First-principles data

With hybrid DFT (HSE06), we obtain for a neutral H interstitial in YbCu4Cd in F-43m (24-atom cell, from the pure elements) (remark: doubtful: it includes the strain energy of another functional's geometry) an energy of formation of 0.29 eV.
With DFT-PBEsol, we obtain for a neutral vacancy on the hafnium sublattice (VHf) (site 4 of 4) in Hf8Al4CN3 in P-3m1 (pure-element reservoirs, 48-atom supercell) an energy of formation of 3.55 eV.
With DFT-PBEsol, we obtain for neutral hydrogen at an interstitial site (H_i) in YB in Cmcm (36-atom simulation cell, B-rich chemical potentials) an energy of formation of -0.84 eV.
With r²SCAN+rVV10, we obtain for a neutral Ni-on-Ir antisite in MgNi2IrO6 in R3 (40-atom cell, from the pure elements) (remark: doubtful: it includes the strain energy of another functional's geometry) an energy of formation of 0.19 eV.
Calculations on neutral interstitial palladium (Pd_i) in YPd2Si in P63/mmc (pure-element reservoirs, 32-atom supercell) with r²SCAN+SOC (remark: doubtful: it includes the strain energy of another functional's geometry) yield an energy of formation of -0.24 eV.
With DFT (r2SCAN), we obtain for a neutral N vacancy (next to 4 Ta) in MgTa2N4 in Cmcm (42-atom cell, from the pure elements) an energy of formation of 2.63 eV.
Calculations on neutral carbon at an interstitial site (C_i) in Au8In in C2/m (27-atom simulation cell, In-rich chemical potentials) with DFT (r2SCAN) (remark: doubtful) yield an energy of formation of 4.33 eV.
With SevenNet-l3i5 (machine-learned potential), we obtain for a neutral copper-on-zinc antisite defect (CuZn) (4-fold site) in Ca2Cu4Zn3Al in P-4m2 (pure-element reservoirs, 30-atom supercell) an energy of formation of 0.36 eV.
With DFT-PBEsol, we obtain for a neutral zinc-on-hafnium antisite defect (ZnHf) in HfZrZn2 in P4/mmm (pure-element reservoirs, 32-atom supercell) an energy of formation of 0.71 eV.
Calculations on neutral interstitial nickel (Ni_i) in BaNbNiAs2 in I-4m2 (pure-element reservoirs, 25-atom supercell) with DFT (r2SCAN) yield an energy of formation of -0.20 eV.
With DFT-PBEsol, we obtain for a neutral vacancy on the nickel sublattice (VNi) (4-fold site) in ScNi6P4 in P-6m2 (pure-element reservoirs, 33-atom supercell) an energy of formation of 1.07 eV.
Calculations on a neutral vacancy on the selenium sublattice (VSe) (site 2 of 2) in MnCr2GeSe6 in R3 (pure-element reservoirs, 30-atom supercell) with DFT (r2SCAN) yield an energy of formation of 1.58 eV.
Calculations on a neutral vacancy on the iron sublattice (VFe) (site 4 of 4) in Fe5Ni3B4 in Amm2 (pure-element reservoirs, 36-atom supercell) with DFT-PBEsol yield an energy of formation of 2.08 eV.
Calculations on a neutral vacancy on the oxygen sublattice (VO) (site 2 of 3) in La2CoPtO6 in P21/c (pure-element reservoirs, 40-atom supercell) with DFT (r2SCAN) yield an energy of formation of 3.06 eV.
With PET-OMat-S (machine-learned potential), we obtain for a neutral Zr vacancy in Sc3ZrN4 in Cmmm (32-atom cell, from the pure elements) an energy of formation of 5.35 eV.
With hybrid DFT (HSE06), we obtain for a neutral vacancy on the boron sublattice (VB) (next to 1 As, 2 P and 1 Sb) in B4PAs2Sb in Cm (pure-element reservoirs, 48-atom supercell) (remark: doubtful: it includes the strain energy of another functional's geometry) an energy of formation of 2.92 eV.